Computed values

[HSE06] monoclinic HgTl2PbBr4 [C2/m], (010)-plane biaxial strain: -2.25%: calculated minimum direct band gap = 2.887 eV
[GAM] tetragonal HfSc3Ti4P4 [I4mm]: atomic volume = 16 Å^3/atom
[mBEEF] orthorhombic ordered BaSe0.25Te0.75 [Cmmm]: directionally averaged hole effective mass (harmonic mean) = 0.523 m_e
[PBEsol] rhombohedral CsBrF2 [R-3m], +1.5% equibiaxial strain in (0001), other strain components zero: lowest q = 0 optical phonon frequency ν_opt (minus sign if imaginary) = 55.36 cm-1, average electronic part of the relative permittivity = 2.700, long-wavelength index of refraction (isotropic average) = 1.643, birefringence Δn (ne − no) = 0.226
[HSE06] monoclinic Gd3CuAg2O6 [C2/m]: enthalpy of formation = -2.3 eV/atom
[Stillinger-Weber (force field)] Zn4S2SeTe [Pm]: lowest q = 0 optical phonon frequency ν_opt (minus sign if imaginary) = 76.65 cm-1
[PBEsol] rhombohedral Na5Sn2 [R-3m]: electron-phonon resistivity at 300 K = 33 micro-ohm cm
[LDA] rhombohedral ordered Sn0.25Ge0.75Te [R3m]: atomic volume = 27 Å^3/atom
[HSE12s] tetragonal NbZrTa2Ge2 [I4mm]: electronic density of states near the Fermi level (within about 0.2 eV) = 0.286 states/eV per atom
[r²SCAN] rhombohedral Al2O3 [R3m]: enthalpy of formation = -3.3 eV/atom; vs experiment: Al2O3 (corundum, R-3c): formation enthalpy -1675.7 kJ/mol (single crystal, 298.15 K, combustion calorimetry)
[BEEF-vdW] tetragonal Ti3Zn [I4/mmm]: enthalpy of formation = -0.1 eV/atom
[PET-OMat-S (machine-learned potential)] Ta2InC [R3m]: lowest q = 0 optical phonon frequency ν_opt (minus sign if imaginary) = 87.59 cm-1
[HSE06] HfTiRuPtSb2 [Cc]: density ρ = 10.63 g/cm³, avg. NN distance rNN = 2.648 angstrom, lattice parameter a = 8.792 angstrom, unit cell dimension b = 8.789 angstrom, c-axis length = 7.585 angstrom, conventional unit cell angle β = 125.2 °
[TASK] tetragonal BaCu2S2 [I41/amd], (001)-plane biaxial strain: -2%: calculated band gap = 2.4 eV; vs experiment: unstrained BaCu2S2 (α, Pnma): band gap 2.3 eV
[PET-MAD-S 1.6 (machine-learned potential)] trigonal In5GaAs3P3 [P3m1]: G_Hill = 29.20 GPa, Young's modulus (Voigt–Reuss–Hill average) = 75.52 GPa, second-order elastic constant C11 = 104.8 GPa, second-order elastic constant C12 = 41.50 GPa, second-order elastic constant C13 = 34.63 GPa, second-order elastic constant C33 = 117.1 GPa
[mBEEF] monoclinic K2AcSbTe4 [P2/m]: calculated minimum direct band gap = 1.547 eV
[PET-OMAD-S (machine-learned potential)] ScTaP2 [R-3m]: atomic volume = 17 Å^3/atom
[LDA] orthorhombic BaZnO2 [Cmcm], (001)-plane biaxial strain: -0.5%: E(ε) − E(0) = 0.671 meV per atom, average in-plane normal stress (+ tensile, − compressive) = -1.285 GPa
[LDA] tetragonal Ga4NAs2Sb [I-42m], pressure: 0.5 GPa (remark: without LO-TO splitting): highest phonon wavenumber at q = 0 (without LO–TO splitting) = 542 cm-1
[WC] trigonal ordered ScIn0.5Ga0.5O3 [P-3m1], uniaxial strain ∥ [0001]: -1%: calculated band gap = 2.1 eV
[TM] tetragonal AlB4N5 [I-4m2], pressure: 5 GPa: calculated minimum direct band gap = 3.673 eV
[HSE06] CdHgSeTe [Pm], -1.6% uniaxial strain along [001]: calculated band gap = 0.5 eV
[HSE06] rhombohedral AgTaCl6 [R-3], pressure: 0.5 GPa: calculated band gap = 3.3 eV
[r²SCAN] monoclinic HfSnO4 [C2/c]: lowest q = 0 optical phonon frequency ν_opt (minus sign if imaginary) = 113.3 cm-1, average electronic part of the relative permittivity = 4.531, long-wavelength index of refraction (isotropic average) = 2.129